{"compound": "Si(100)-(2×1) with 0.5 ML OH and 0.5 ML H (one of each on every dimer, OH all on one side of the row)", "system": "band of the antisymmetric deformation of CH3 bonded to N (mixed with the antisymmetric deformation of CH3 bonded to C; the lower in wavenumber of 2 such; 3 modes per cell) at the reacting site after the step O-H* + Hf(NEtMe)4 → O-Hf(NEtMe)3* + HNEtMe, 1.2 nm² cell", "method": "GGA-PBEsol", "remark": "not checked against measurements; the product may have lower forms", "surface-normal component of the infrared intensity per cell [km/mol]": 7.2}
{"compound": "a-SiO2 terminated by OH at an areal density of 4.1 nm⁻²", "system": "band of the Si-O stretch of O bonded to Hf and Si (mixed with the bend of OH bonded to Hf and Si; motion of the slab's own bonds; the lower in wavenumber of 2 such; one mode per cell) at the reacting site before the step O-H* + (O)2HfCl2* → (O)3HfCl* + HCl (earlier: HfCl4 binds at O-H and loses Cl as HCl, then the grafted group loses Cl as HCl to another O-H), 1.5 nm² cell", "method": "rev-vdW-DF2", "remark": "not checked against measurements; one small patch, and a learned potential made the glass", "surface-normal component of the infrared intensity per cell [km/mol]": 12}
{"compound": "bare Ru(0001)", "system": "band of the rock of CH3 bonded to O (mixed with the up-and-down vibration of H bonded to three Ru; 2 modes per cell) at the reacting site before the step OMe* + H* → MeOH (earlier: MeOH dissociates at a bond to H), 1.0 nm² cell", "method": "rev-vdW-DF2", "remark": "not checked against measurements", "surface-normal component of the infrared intensity per cell [km/mol]": 0.0}
{"compound": "β-Si3N4(0001) surface terminated with 6.0 NH2 and 6.0 NH per nm²", "system": "band of the antisymmetric Si-N stretch of NH bonded to two Si (mixed with the bend of NH bonded to two Si; one mode per cell) at the reacting site after the step N-H* + MoF6 → N-MoF5* + HF, 1.5 nm² cell", "method": "GGA-PBEsol", "remark": "not checked against measurements; the product may have lower forms; less sure, as it couples to atoms that were held", "surface-normal component of the infrared intensity per cell [km/mol]": 1.6}
{"compound": "hydroxylated α-Al2O3(0001) surface with 15.3 bridging OH groups per nm²", "system": "band of the bend of OH bonded to two Al and Hf (mixed with the bend of OH bonded to two Al; the 2nd highest in wavenumber of 3 such; 2 modes per cell) at the reacting site after the step O-H* + Hf(OMe)4 → O-Hf(OMe)3* + MeOH, 1.4 nm² cell", "method": "r²SCAN+rVV10", "remark": "not checked against measurements; the product may have lower forms", "surface-normal component of the infrared intensity per cell [km/mol]": 58}
{"compound": "OH/H2O-terminated AlN(0001) (3:1 ratio, all surface Al atoms capped)", "system": "band of the Al-O stretch of OH2 bonded to Al (mixed with the motion of the slab's own bonds; 2 modes per cell), 1.0 nm² cell", "method": "r²SCAN+rVV10", "remark": "not checked against measurements; the slab has an unscreened polarization field; noisy force constants", "surface-normal component of the infrared intensity per cell [km/mol]": 9.3}
{"compound": "clean (110) surface of molybdenum", "system": "band of the up-and-down vibration of H bonded to three Mo (mixed with the in-plane vibration of H bonded to three Mo; one mode per cell) at the reacting site after the step EtSH → SEt* + H* (EtSH dissociates at a bond to H), 1.1 nm² cell", "method": "r²SCAN+rVV10", "remark": "not checked against measurements; the product may have lower forms", "surface-normal component of the infrared intensity per cell [km/mol]": 0.1}
{"compound": "bare monoclinic HfO2(-111)", "system": "band of the symmetric N-C stretch of CH3 bonded to N (mixed with the rock of CH3 bonded to N; one mode per cell) at the reacting site after the step SiMe3(NMe2) → SiMe3* + NMe2*, 1.3 nm² cell", "method": "GGA-PBEsol", "remark": "not checked against measurements; the product may have lower forms; rough, from few k-points", "IR intensity per cell summed over both in-plane directions [km/mol]": 25}
{"compound": "4H-SiC(0001) with 1 ML of H atop the surface Si atoms", "system": "band of the bend of SiH bonded to three C (24 modes per cell), 1.0 nm² cell", "method": "rev-vdW-DF2", "remark": "not checked against measurements", "surface-normal component of the infrared intensity per cell [km/mol]": 0.0}
{"compound": "otherwise H-covered Ge(001)-2×1, with its top layer of Si", "system": "band of the scissor of SiH2 bonded to two Ge (one mode per cell) at the reacting site before the step Cl* + H* → HCl(g) (with both atoms from the first of two neighbouring top atoms that aren't dimerised (SiH-Cl and SiH-H); each site atom also has an outer H), 2.6 nm² cell", "method": "rev-vdW-DF2", "remark": "not checked against measurements", "surface-normal component of the infrared intensity per cell [km/mol]": 18}
{"compound": "clean Si0.5Ge0.5(001)-2×1", "system": "band of the bend of SiH bonded to two Ge and Si (2 modes per cell) at the reacting site after the step SiH2Cl2(g) → SiHCl2* + H* (at the two atoms of one dimer (bare Si and bare Si)), 2.5 nm² cell", "method": "GGA-PBEsol", "remark": "not checked against measurements; the product may have lower forms", "surface-normal component of the infrared intensity per cell [km/mol]": 1.0}